{"formula": "interstitial F in amorphous InGaZnO4 of low density (5.24 g/cm³)", "case": "charge -1, as a fluoride ion, with F bonded to Zn at 2.04 Å, In at 2.20 Å", "xc": "DFT-r2SCAN", "remark": "a learned potential made the glass", "maximum harmonic wavenumber ν̃_max of the defect atoms, host held fixed [cm^-1]": 337, "net charge on that F (Bader partitioning) [e]": -0.80}